## amorphous In-Ga-O with In:Ga = 2:1, In atom (bonded to 5 O; 3.82 Å from the defect) at interstitial H (charge +1; as a hydroxyl; nearest metals Ga at 2.6 Å, In at 2.7 Å, In at 2.8 Å, In at 2.8 Å and Ga at 3.1 Å)
LAK on r2SCAN geometries results
remark: such values missed their lab check, which had only other elements; a learned potential made the glass
¹¹⁵In quadrupole coupling C_Q (eQV_zz/h): -345 MHz

## amorphous In-Zn oxide (In:Zn = 5:1), In atom (bonded to 5 O; to 6 O without the defect; 2.26 Å from the defect) at an O vacancy (charge +2; the missing O was bonded to 3 In and 1 Zn; nearest metals Zn at 1.3 Å, In at 2.3 Å, In at 2.4 Å, In at 2.9 Å and Zn at 3.2 Å)
LAK on r2SCAN geometries results
remark: such values missed their lab check, which had only other elements; a learned potential made the glass; includes a lasting rearrangement of the glass
¹¹⁵In quadrupole coupling C_Q (eQV_zz/h): 193 MHz

## amorphous In-Ga-Zn-O (In:Ga:Zn = 3:1:1), In atom (bonded to 5 O at 2.11 to 2.22 Å), defect-free quenched configuration #8
LAK on r2SCAN geometries results
remark: such values missed their lab check, which had only other elements; a learned potential made the glass; the sign means little, as η is near 1
¹¹⁵In quadrupole coupling C_Q (eQV_zz/h): -221 MHz

## amorphous In-Zn-O with In:Zn = 2:1, In atom (neighbours O at 2.03, 2.07, 2.15, 2.22 and 2.37 Å; nearest metal In at 3.24 Å; 2.33 Å from the defect) at an O vacancy (charge +2; the missing O was bonded to 3 In; nearest metals In at 2.3 Å, In at 2.7 Å, In at 2.8 Å, Zn at 2.9 Å and Zn at 3.0 Å)
HSE06 on r2SCAN geometries results
remark: such values missed their lab check, which had only other elements; a learned potential made the glass; includes a lasting rearrangement of the glass
¹¹⁵In quadrupole coupling C_Q (eQV_zz/h): -382 MHz
EFG asymmetry parameter η: 0.16

## amorphous In-Ga-Zn oxide (In:Ga:Zn = 10:1:1), In atom (neighbours O at 2.16, 2.19, 2.19 and 2.20 Å; H at 1.82 Å; nearest metal Ga at 3.37 Å; 1.82 Å from the defect) at interstitial H (charge -1; as H on metal; nearest metals In at 1.8 Å, Zn at 2.2 Å, In at 2.8 Å, In at 3.2 Å and In at 3.2 Å)
HSE06 on r2SCAN geometries results
remark: such values missed their lab check, which had only other elements; a learned potential made the glass; usually not the lowest form at this charge; includes a lasting rearrangement of the glass; the sign means little, as η is near 1
¹¹⁵In quadrupole coupling C_Q (eQV_zz/h): -278 MHz
EFG asymmetry parameter η: 0.90

## amorphous In-Ga-Zn oxide (In:Ga:Zn = 3:2:1), In atom (bonded to 6 O; 2.88 Å from the defect) at interstitial H (charge -1; as a hydroxyl; nearest metals Ga at 2.5 Å, In at 2.7 Å, In at 2.9 Å, In at 2.9 Å and In at 3.0 Å)
HSE06 on r2SCAN geometries results
remark: such values missed their lab check, which had only other elements; a learned potential made the glass; it may ionize in a larger cell; metals trap two of the electrons, and in HSE06 such forms are almost never as stable as charge +1; includes a lasting rearrangement of the glass
¹¹⁵In quadrupole coupling C_Q (eQV_zz/h): 325 MHz

## amorphous In-Ga-Zn-O (In:Ga:Zn = 5:1:6), In atom (bonded to 6 O; 2.65 Å from the defect) at interstitial H (charge +1; as a hydroxyl; nearest metals Ga at 2.4 Å, In at 2.6 Å, Zn at 2.9 Å, In at 3.1 Å and In at 3.2 Å)
r²SCAN results
remark: such values missed their lab check, which had only other elements; a learned potential made the glass
¹¹⁵In quadrupole coupling C_Q (eQV_zz/h): -266 MHz
EFG asymmetry parameter η: 0.38

## amorphous In-Ga oxide (In:Ga = 3:1), In atom (with a share of the trapped electrons; neighbours O at 2.08, 2.12, 2.17, 2.26 and 2.28 Å; nearest metal In at 2.71 Å; 2.68 Å from the defect) at interstitial H (charge -1; as a hydroxyl; nearest metals In at 2.4 Å, Ga at 2.6 Å, In at 2.6 Å, In at 2.7 Å and In at 2.8 Å)
r²SCAN results
remark: such values missed their lab check, which had only other elements; a learned potential made the glass; it may ionize in a larger cell; metals trap two of the electrons, and in HSE06 such forms are almost never as stable as charge +1
¹¹⁵In quadrupole coupling C_Q (eQV_zz/h): -192 MHz
EFG asymmetry parameter η: 0.31

## amorphous In-Ga-O with In:Ga = 1:2, In atom (bonded to 5 O; to 6 O without the defect; 2.72 Å from the defect) at an O vacancy (charge 0; the missing O was bonded to 1 In and 3 Ga; nearest metals Ga at 1.6 Å, Ga at 1.7 Å, Ga at 2.3 Å, In at 2.7 Å and Ga at 3.2 Å)
LAK on r2SCAN geometries results
remark: such values missed their lab check, which had only other elements; a learned potential made the glass
¹¹⁵In quadrupole coupling C_Q (eQV_zz/h): 247 MHz

## amorphous InGaZnO₄ quenched at 3 K/ps, In atom (bonded to 6 O; to 5 O without the defect; 2.65 Å from the defect) at interstitial H (charge +1; as a hydroxyl; nearest metals Ga at 2.5 Å, In at 2.7 Å, Ga at 2.9 Å, In at 3.1 Å and Zn at 3.1 Å)
HSE06 on r2SCAN geometries results
remark: such values missed their lab check, which had only other elements; a learned potential made the glass
¹¹⁵In quadrupole coupling C_Q (eQV_zz/h): -374 MHz

## amorphous In-Ga-O with In:Ga = 1:1, In atom (bonded to 5 O; to 6 O without the defect; 3.68 Å from the defect) at interstitial H (charge -1; as a hydroxyl; nearest metals In at 2.4 Å, Ga at 2.4 Å, Ga at 2.5 Å, Ga at 2.8 Å and Ga at 3.1 Å)
r²SCAN results
remark: such values missed their lab check, which had only other elements; a learned potential made the glass; it may ionize in a larger cell; metals trap two of the electrons, and in HSE06 such forms are almost never as stable as charge +1
¹¹⁵In quadrupole coupling C_Q (eQV_zz/h): -249 MHz
EFG asymmetry parameter η: 0.54

## amorphous In2O3, In atom (bonded to 6 O at 2.05 to 2.36 Å), defect-free, quenched sample 6
LAK on r2SCAN geometries results
remark: such values missed their lab check, which had only other elements; a learned potential made the glass
¹¹⁵In quadrupole coupling C_Q (eQV_zz/h): 209 MHz